{"formula": "aminated monoclinic HfO2(001), with 3.8 bridging NH2 and 3.8 bridging OH per nm²", "case": "surface O atom (bonded to H and 2 Hf, and to Mo of the adsorbate; donating an H bond to O; 1.3 Å below the adsorbate-free surface's top heavy atom) beside the adsorbed product of the step N-H* + MoO2Cl2 → N-MoO2Cl* + HCl, coverage 0.95 per nm²", "xc": "r2SCAN ΔSCF on r2SCAN+rVV10 geometries", "remark": "its lab check passed, but had no case like this; the surface is metastable, as it has a lower form; the product may have lower forms", "O 1s binding energy (referenced to the vacuum level of the adsorbate-free surface, calibrated to one measured line) [eV]": 536.12, "O 1s chemical shift referenced to the substrate's own O 1s line [eV]": 1.41, "initial-state component of the O 1s binding energy shift with respect to the substrate line [eV]": 0.60, "O 1s XPS shift due to final-state effects, measured from the substrate's own peak [eV]": 0.81}
{"formula": "amorphous Al2O3 with 7.2 OH per nm²", "case": "surface O atom (bonded to H and 2 Al; donating an H bond to O; 2.5 Å below the adsorbate-free surface's top heavy atom) beside intact adsorbed AlHMe2, coverage 0.90 per nm²", "xc": "PBEsol ΔSCF on r2SCAN+rVV10 geometries", "remark": "its lab check passed, but had no case like this; one small patch, and a learned potential made the glass; the surface is metastable, as it has a lower form; a bond of the surface opens", "O 1s binding energy (referenced to the vacuum level of the adsorbate-free surface, calibrated to one measured line) [eV]": 537.88, "O 1s chemical shift referenced to the substrate's own O 1s line [eV]": 1.84}
{"formula": "(101)-oriented α-cristobalite SiO₂ with a single-silanol surface concentration of 4.9 × 10¹⁴ cm⁻²", "case": "surface O atom (bonded to Si, and to Ga of the adsorbate; 0.4 Å below the adsorbate-free surface's top heavy atom) beside the adsorbed product of the step Ga-O-H* + HfCl4 → Ga-O-HfCl3* + HCl (earlier: GaMe3 binds at O-H and loses Me as CH4, then H2O replaces the grafted group's Me with OH, releasing CH4 (twice)), coverage 0.61 per nm²", "xc": "PBEsol ΔSCF on r2SCAN+rVV10 geometries", "remark": "its lab check passed, but had no case like this; the product may have lower forms", "O 1s binding energy (referenced to the vacuum level of the adsorbate-free surface, calibrated to one measured line) [eV]": 536.97, "O 1s chemical shift referenced to the substrate's own O 1s line [eV]": -0.97}
{"formula": "monoclinic HfO2(010) between W(110) electrodes", "case": "O atom (bonded to 3 W at 2.05 to 2.19 Å and 1 Hf at 2.06 Å; 1.3 Å outside the electrode's outer plane) in a stack", "xc": "PBEsol ΔSCF on r2SCAN geometries", "remark": "atoms' shifts narrowly missed their lab check; one small model of the interface; the oxide's binding energies are probably too high", "O 1s binding energy relative to the Fermi level, calibrated to one measured line [eV]": 531.47}
{"formula": "bare Mo(110) slab", "case": "O atom (in C5O5W; bonded to C; one of 2 alike) of the adsorbed product of the step W(CO)6 → W(CO)5* + CO*, coverage 0.89 per nm²", "xc": "r2SCAN ΔSCF on r2SCAN+rVV10 geometries", "remark": "its lab check passed, but had no case like this; the product may have lower forms", "O 1s binding energy (referenced to the Fermi level, calibrated to one measured line) [eV]": 532.44}
{"formula": "RuAl(110) (clean surface)", "case": "O atom (bonded to C; one of 3 alike) of intact adsorbed dicobalt hexacarbonyl tert-butylacetylene, coverage 1.00 per nm²", "xc": "RPBE ΔSCF on r2SCAN+rVV10 geometries", "remark": "its lab check passed, but had no case like this; at best metastable, as a reacted form is lower", "O 1s binding energy (referenced to the Fermi level, calibrated to one measured line) [eV]": 532.78}
{"formula": "clean Si(100)-p(2×2) with buckled dimers", "case": "O atom (bonded to C and Si, and to Si of the surface) of intact adsorbed SiMe3(OMe), coverage 0.85 per nm²", "xc": "r2SCAN ΔSCF on r2SCAN+rVV10 geometries", "remark": "its lab check passed, but had no case like this; at best metastable, as a reacted form is lower", "O 1s binding energy (referenced to the vacuum level of the adsorbate-free surface, calibrated to one measured line) [eV]": 538.92}
{"formula": "a-InGaZnO₄ with OH coverage of 6.9 nm⁻²", "case": "surface O atom (bonded to 3 Ga; 2.6 Å below the adsorbate-free surface's top heavy atom) beside intact adsorbed AlMe2Cl, coverage 0.86 per nm²", "xc": "r2SCAN ΔSCF on r2SCAN+rVV10 geometries", "remark": "its lab check passed, but had no case like this; one small patch, and a learned potential made the glass; the surface is metastable, as it has a lower form; a bond of the surface opens", "O 1s binding energy (referenced to the vacuum level of the adsorbate-free surface, calibrated to one measured line) [eV]": 535.01, "O 1s chemical shift referenced to the substrate's own O 1s line [eV]": 0.47, "initial-state component of the O 1s binding energy shift with respect to the substrate line [eV]": 0.01, "O 1s XPS shift due to final-state effects, measured from the substrate's own peak [eV]": 0.46}
{"formula": "bare Ru(0001) slab", "case": "O atom (bonded to H and C) of intact adsorbed EtCOOH, coverage 0.99 per nm²", "xc": "r2SCAN ΔSCF on r2SCAN+rVV10 geometries", "remark": "its lab check passed, but had no case like this", "O 1s binding energy (referenced to the Fermi level, calibrated to one measured line) [eV]": 533.21}
{"formula": "NiAl(110) (clean surface)", "case": "O atom (bonded to C and Si, and to Al of the surface; O-C 1.44 Å, O-Si 1.95 Å, O-surface Al 1.85 Å; one of 2 alike) of intact adsorbed Si(OEt)4, coverage 1.08 per nm²", "xc": "PBEsol ΔSCF on r2SCAN+rVV10 geometries", "remark": "its lab check passed, but had no case like this; partly dissociated, with a bond stretched by over 18%", "O 1s binding energy (referenced to the Fermi level, calibrated to one measured line) [eV]": 531.84}
{"formula": "hydroxylated MgO(111), with 13.1 bridging OH per nm²", "case": "surface O atom (bonded to 2 H; accepting 2 H bonds from O, donating an H bond to F; 2.3 Å above the adsorbate-free surface's top heavy atom) beside reacted HF (split into F (on Mg) and H2O (with OH from the slab, with no bond to the surface)), coverage 1.09 per nm²", "xc": "r2SCAN ΔSCF on r2SCAN+rVV10 geometries", "remark": "its lab check passed, but had no case like this; other products may be lower", "O 1s binding energy (referenced to the vacuum level of the adsorbate-free surface, calibrated to one measured line) [eV]": 536.94, "O 1s chemical shift referenced to the substrate's own O 1s line [eV]": 4.71, "initial-state component of the O 1s binding energy shift with respect to the substrate line [eV]": 2.99, "O 1s XPS shift due to final-state effects, measured from the substrate's own peak [eV]": 1.72}
{"formula": "bare monoclinic ZrO2(-111)", "case": "O atom (bonded to H and C, and to Zr of the surface; donating an H bond to O) of intact adsorbed EtOH, coverage 0.75 per nm²", "xc": "HSE06 ΔSCF on r2SCAN+rVV10 geometries", "remark": "its lab check passed, but had no case like this", "O 1s binding energy (referenced to the vacuum level of the adsorbate-free surface, calibrated to one measured line) [eV]": 537.70, "O 1s chemical shift referenced to the substrate's own O 1s line [eV]": 2.52}
{"formula": "gaseous acetone", "case": "O atom (bonded to C), isolated molecule", "xc": "r2SCAN ΔSCF on r2SCAN+rVV10 geometries", "O 1s binding energy (referenced to the vacuum level, calibrated to one measured line) [eV]": 537.78, "XPS chemical shift of O 1s vs. O bonded to 2 H in H₂O(g) [eV]": -2.12, "initial-state contribution to the oxygen 1s chemical shift from oxygen with 2 bonded hydrogen neighbours in H₂O vapour [eV]": -0.48, "final-state term of ΔBE(O 1s) vs. gas-phase H₂O (reference O bonded to 2 H) [eV]": -1.64}
{"formula": "monoclinic HfO2(010) between TiN(001) electrodes with 7.5 more O per nm²", "case": "O atom (bonded to 4 Hf at 2.06 to 2.81 Å; 4.6 Å into the monoclinic HfO2(010) from the electrode's outer plane) in a stack", "xc": "LAK ΔSCF on r2SCAN geometries", "remark": "atoms' shifts narrowly missed their lab check; one small model of the interface; the oxide's binding energies are probably too high", "O 1s binding energy relative to the Fermi level, calibrated to one measured line [eV]": 530.60}
{"formula": "HfO₂ (amorphous) between the (111) faces of two platinum electrodes", "case": "O atom (bonded to 3 Hf at 2.04 to 2.16 Å; 4.8 Å into the amorphous HfO2 from the electrode's outer plane) in a stack", "xc": "r2SCAN ΔSCF", "remark": "atoms' shifts narrowly missed their lab check; one small model of the interface; the stack has a lower, rebuilt form; the oxide's binding energies are probably too high", "O 1s binding energy relative to the Fermi level, calibrated to one measured line [eV]": 529.91}
{"formula": "Ir(111), with a quarter layer of O in fcc hollows (2×2)", "case": "surface O atom (bonded to C of the adsorbate; 1.9 Å above the adsorbate-free surface's top heavy atom) beside reacted CF (split into CO (with O from the slab, on Ir) and F (on Ir)), coverage 0.98 per nm²", "xc": "PBEsol ΔSCF on r2SCAN+rVV10 geometries", "remark": "its lab check passed, but had no case like this; other products may be lower", "O 1s binding energy (referenced to the Fermi level, calibrated to one measured line) [eV]": 532.05}
{"formula": "4H-SiC(0001), with one OH on each top Si atom", "case": "surface O atom (bonded to H and Si, and to Mo of the adsorbate; donating an H bond to O; level with the adsorbate-free surface's top heavy atom; one of 2 alike) beside the adsorbed product of the step O-H* + MoO2Cl2 → O-MoO2Cl* + HCl, coverage 1.02 per nm²", "xc": "PBEsol ΔSCF on r2SCAN+rVV10 geometries", "remark": "its lab check passed, but had no case like this; an idealized termination; the product may have lower forms", "O 1s binding energy (referenced to the vacuum level of the adsorbate-free surface, calibrated to one measured line) [eV]": 537.09}